Computed values

tetragonal HfSiO$_{4}$ (space group I4$_{1}$/amd, tetragonal), point defect Mn$_{Hf}$, charge -2, spin 5/2, about D2d symmetry, nucleus: Si with 4 O at 1.60 to 1.64 Å, 3.0 Å from the atom with the most spin, mean of 2 alike by PBEsol on HSE06 geometries -> net spin on the atom (in its Voronoi cell) 0.001 electrons
tetragonal Ti$_{2}$N (space group P4$_{2}$/mnm, tetragonal), point defect He$_{i}$, other low-energy He position, 4 Ti + 4 N coordination, distance to nearest ideal Ti site 1.93 Å by r²SCAN (remark: not checked against measurements) -> relative energy (above r2SCAN's most stable site, which has He next to 4 Ti and 1 N; without zero-point energy) 0.02 eV
alpha-Al2O3 (space group R-3c), Zn on Al's site next to interstitial H, charge +1, spin 1/2, about C1 symmetry, nucleus: Al with 6 O at 1.84 to 1.95 Å, 1.93 Å from the atom with the most spin by HSE06 (remark: the isotropic part lacks core polarization) -> principal ²⁷Al hyperfine value (smallest in size) -13.1 MHz, principal ²⁷Al hyperfine value (middle in size) -15.9 MHz, principal ²⁷Al hyperfine value (largest in size) -16.1 MHz
single Cu atom adsorbed at the B step edge (triangular microfacet) of Zn(0001) by r²SCAN+rVV10 (remark: this method missed its lab check on metal adatoms) -> adsorption energy at the step's foot, from the free atom (negative if bound) -3.557 eV
near-interfacial V_O defect with one F atom added, a-Al$_{2}$O$_{3}$ on a-SiO$_{2}$, 2.1 angstroms inside the Al$_{2}$O$_{3}$ (amorphous) from interface 1 by r²SCAN (remark: one site in one model; an unsure charge correction; a lower structure may be missing; not checked against measurements) -> passivation reaction energy (negative if exothermic) exchanging atoms with F2 molecules (Fermi level at mid-gap of amorphous Al2O3) -5.33 eV, passivation reaction energy (negative if exothermic) from HF, releasing 1/2 H2 (Fermi level at mid-gap of amorphous Al2O3) -2.51 eV
α-cristobalite SiO$_{2}$(101) surface with 4.9 single silanol groups/nm², reaction O-Ta(OEt)4* + H2O → O-Ta(OH)(OEt)3* + EtOH (co-reactant's ligand exchange; following O-H* + Ta(OEt)5 → O-Ta(OEt)4* + EtOH; the grafted Ta is bonded to one O and one OH of the surface), computational cell spanning 1.63 nm^2 by r²SCAN+rVV10 -> highest occupied level of the slab (after the step, with any gaseous product gone, relative to vacuum) -6.72 eV, lowest unoccupied level of the slab (after the step, with any gaseous product gone, relative to vacuum) -1.52 eV, change in the cell's outward dipole (after the step, with any gaseous product gone, from the surface before the step) -0.20 e Å
Ni2Al3 (space group P-3m1), Be migration by the vacancy mechanism, on Ni's site, paired with a vacancy of Ni, rich limits set by the pure elements or spontaneous vacancies, ignoring other compounds by r²SCAN (remark: this method missed its lab check; the whole cell distorts, so it may depend on the cell's size; an upper bound; diffusion in real samples may be far faster) -> activation energy of diffusion with equilibrium vacancies (Ni-rich) 4.77 eV, activation energy of diffusion with equilibrium vacancies (Al-rich) 3.18 eV
gas-phase ligand exchange via proton transfer Ga(CH$_{3}$)$_{3}$ + (CH$_{3}$)$_{3}$CNH$_{2}$ → Ga((CH$_{3}$)$_{3}$CNH)(CH$_{3}$)$_{2}$ + CH$_{4}$ by transition-state theory with Eckart tunneling on ωB97M-V//ωB97X-D3(BJ) (remark: this method missed its lab check on rates) -> log10 of the reaction probability per collision (100 °C, high-pressure limit) -14.0, log10 of the reaction probability per collision (200 °C, high-pressure limit) -12.5, log10 of the reaction probability per collision (300 °C, high-pressure limit) -11.3, log10 of the reaction probability per collision (400 °C, high-pressure limit) -10.5
Ge(100)-p(2×2) with tilted dimers and no adsorbates, reaction Ti(NMe2)4 → Ti(NMe2)3* + NMe2* (dissociative adsorption), 1.28 nm² simulation cell by HSE06-D3(BJ)//r²SCAN+rVV10 (remark: r2SCAN+rVV10 missed its lab check on barriers; a higher saddle may lie on the way; the saddle covers only a later part of the step) -> transition-state energy (relative to the separated reactants) -1.58 eV
amorphous In-Ga-Zn-O (In:Ga:Zn = 10:1:1), In atom (bonded to 6 O at 2.11 to 2.25 Å) (the lower in coupling of 2 such), defect-free, melt-quenched sample 5 by LAK on r²SCAN geometries (remark: such values missed their lab check, which had only other elements; a learned potential made the glass) -> quadrupole coupling C_Q of ¹¹⁵In 130 MHz
amorphous Si3N4 with 4.3 NH2 and 4.3 NH per nm², band of the N-H stretch of hydrogen-bonded NH bonded to two Si (one mode per cell) at the reacting site before the step N-H* + Hf(NMe2)4 → N-Hf(NMe2)3* + HNMe2, 1.2 nm² cell by PBEsol (remark: such values missed their lab check in r2SCAN+rVV10; one small patch, and a learned potential made the glass) -> harmonic wavenumber 3255 cm-1
monoclinic HfO$_{2}$ (space group P2$_{1}$/c, monoclinic), Al$_{Hf}$–Cu$_{i}$ pair, charge +3, spin 1/2, about C1 symmetry, nucleus: O with 3 Hf at 2.14 to 2.20 Å, with the most spin by HSE06 -> net p spin on the atom (in its PAW sphere) 0.618 electrons